| Crystal | Space group | System | Method | Remark | Result |
|---|---|---|---|---|---|
| 4H-SiC | P63mc, #186 | defect pair of substitutional B on the Si site and substitutional B on the C site, 4H polytype, charge 0, Cs symmetry, atom: the defect's B nearest to C, with 3 C as neighbours | DFT-r2SCAN | - | largest wavenumber from the one-atom partial Hessian (rest of the lattice frozen) 742 cm^-1; Einstein wavenumber along the intermediate principal axis (all other atoms fixed) 727 cm^-1; Einstein wavenumber along the softest principal axis (all other atoms fixed) 582 cm^-1 |
| cubic Y2O3 | Ia-3, #206 | defect pair of substitutional Ge on the Y site and substitutional Al on the Y site, charge +1, on the Y site with 6 O at 2.28 Å and the Y site with 6 O at 2.25 to 2.33 Å, atom: Al with 5 O at 1.84 to 2.05 Å, part of the defect | r2SCAN ΔSCF | such values missed their lab check, which had only other elements | Al 2p core-level binding energy shift relative to substitutional Al on the Y site in charge state 0 0.20 eV; initial-state term of ΔEB(Al 2p) (reference: Al on the Y site, defect charge 0) 0.27 eV; final-state relaxation contribution to the Al 2p BE shift (reference: Al on the Y sublattice at charge 0) -0.07 eV |
| cubic TaC | Fm-3m, #225 | substitutional Ga on the Ta site, chemical potentials bounded by the elemental phases or spontaneous vacancy formation, competing compounds not considered | optB86b-vdW on r2SCAN geometries | not checked against measurements | solution energy of Ga under Ta-rich conditions, relative to bulk Ga 3.08 eV; solution energy of Ga under C-rich conditions, relative to bulk Ga 2.49 eV |
| diamond(100)-(2×1), with one H on each dimer atom, after replacing 7.9 H per nm² by Cl | - | removal of one surface atom as CCl(g), periodic surface cell, 1.01 nm² in area | rev-vdW-DF2//r2SCAN+rVV10 | not checked against measurements; an upper bound | ΔE_rem (minimum over sites found, any ligands supplied by the surface) 9.13 eV |
| surface reaction Hf(NH)Br4_ads → HfBr4_ads + NH_ads at the Hf/N-terminated (100) surface of HfN | - | - | RPBE//rev-vdW-DF2 | the saddle has no imaginary mode on a rigid slab; the barrier may be too low, as DFT didn't follow the whole path | barrier height from the adsorbed reactant to the transition state 2.09 eV |
| transition state for the gas-phase abstraction reaction AlH(CH3)2 + CF3 → Al(CH3)2 + CHF3 | - | doublet pathway | ωB97X-D3(BJ) | - | magnitude of the imaginary vibrational frequency 908 cm^-1; length of the additional Al-C bond between the two reactants 2.66 Å; Mayer bond order of the extra aluminum–carbon bond connecting the two reactant fragments 0.15; length of the additional Al-F bond between the two reactants 2.11 Å; Mayer bond order of the extra aluminum–fluorine bond connecting the two reactant fragments 0.27; sum of Hirshfeld charges on the atoms of the first reactant 0.02 e |
| the aqueous cleavage of the Si-H bond of SiH2(OH)-H by HF | - | 3 further explicit waters, etchant at 1 mol/L, associative path | ωB97M-V/SMD//B3LYP-D4 | this method missed its lab check | Gibbs free energy of the reactant complex relative to the separated reactants at 25 °C 19.4 kJ/mol; Gibbs free energy of the intermediate (adduct) relative to the separated reactants at 25 °C 55.2 kJ/mol; relative Gibbs energy of TS2 (Si-H cleavage and H transfer, 25 °C, separated reactants = 0) 64.2 kJ/mol; relative free energy of the product complex (PC) at 25 °C, with the sum of the isolated reactants set to zero -80.4 kJ/mol |
| antipolar o-ZrO2 (Pbca) with 6.25% Ga cation substitution compensated by 1.56% vacancies on the O sublattice | - | Zr30Ga2O63 SQS supercell, one configuration, matched to the polar phase's (111) plane at +2% biaxial strain, own lowest-energy orientation | r2SCAN+rVV10 | not checked against measurements | energy relative to the polar o-phase (Pca2_1) film 12.6 meV per formula unit |
| reaction Rh(CH2CHCHCH2)(Cp)* → Rh(Cp)* + CH2CHCHCH2* on Rh(211) | - | - | harmonic transition-state theory on RPBE//rev-vdW-DF2 | an adsorbate's ring lies on the surface, and has nearly left its metal; DFT didn't follow the whole path | lg(k_rev/s⁻¹) at 300 °C, site-normalised, unit coverages -2.0 |
| Si(001)-(2×1):H surface (termination intact outside the sites involved) | - | band of the symmetric Ge-H stretch of GeH3 bonded to Sn (one mode per cell) at the reacting site after the step Ge2H6(g) → GeH3* + GeH3* (at the two atoms of one dimer (bare Si and bare Sn)), computational cell 2.4 nm² in area | DFT-PBEsol | the product may have lower forms | harmonic frequency 2064 cm^-1 |
| reactant-side complex (gas-phase ligand exchange, CuI + SiH2Cl2 → CuH + SiHCl2I) | - | singlet state | PBE0-D3(BJ)//ωB97X-D3(BJ) | not checked against measurements | ΔH(298 K) relative to separated reactants -78.0 kJ/mol |
| amorphous In-Ga-Zn oxide (In:Ga:Zn = 1:2:1) | - | In atom (bonded to 5 O; 2.97 Å from the defect) at interstitial H (charge +1; as a hydroxyl; nearest metals In at 2.6 Å, Zn at 2.7 Å, In at 2.8 Å, Zn at 2.9 Å and In at 3.0 Å) | HSE06 on r2SCAN geometries | such values missed their lab check, which had only other elements; a learned potential made the glass; the sign means little, as η is near 1 | ¹¹⁵In nuclear quadrupole coupling constant (C_Q) -275 MHz |
| monoclinic InGaZnO4 | P2/m, #10 | defect pair of a F interstitial and substitutional Si on the Ga site, cation-ordered structure, total magnetic moment 1 μB for q = +1 and 0 μB for q = 0, metastable configuration at q = 0 | HISS | the same atoms are lower as another defect | ΔQ (+1/0) 7.77 amu^½ Å; largest single-atom relaxation between charge states +1 and 0 0.75 Å |
| an extra K atom in amorphous TeO2 | - | charge 0, mean over cells | DFT-r2SCAN | a learned potential made the glass; charge or spin leaves the guest in some cells | Bader charge of K at the transition state of migration 0.83 e; M_tot at the migration TS 1 μB; NN distance of K (migration transition state, TS) 2.42 Å; host strain energy at the saddle point of the hop 3.13 eV |
| uncovered (111) face of iridium | - | band of the in-plane vibration of H bonded to three Ir (the highest in wavenumber of 3 such; 2 modes per cell) at the reacting site after the step SiH3* → SiH2* + H* (earlier: SiH4 dissociates at its bond to H), computational cell 1.0 nm² in area | DFT-PBEsol | such values missed their lab check in r2SCAN+rVV10; one H had left the Si atom beforehand, which the equation doesn't show; the product may have lower forms | intensity-weighted mean harmonic frequency 634 cm^-1 |
| uncovered (111) face of platinum | - | O atom (bonded to H and C) of intact adsorbed acetic acid, at a coverage of 0.94/nm² | r2SCAN ΔSCF on r2SCAN+rVV10 geometries | not checked against measurements | O 1s CLS with the bare substrate's work function added, vs. gaseous AcOH (O site bonded to H and C) -1.34 eV; initial-state part of the O 1s shift (relative to O bonded to H and C in gaseous AcOH, after adding the adsorbate-free surface's work function) 1.55 eV; final-state (screening) part of the O 1s shift (relative to O bonded to H and C in gaseous AcOH, after adding the adsorbate-free surface's work function) -2.89 eV |